Simulation summary

rev-vdW-DF2 run on RuPdZnPb (P4mm), (110) surface, 11.4 Å film finished: work function = 4.57 eV
DFT-PBE run on Ni₃In₂Bi₂ (C2/m), (110) face, 8.0 Å thick film finished: mean distance to the nearest neighbour = 2.631 Å, distance between the film's outermost nuclei = 7.188 Å, shortest distance between two atoms = 2.574 Å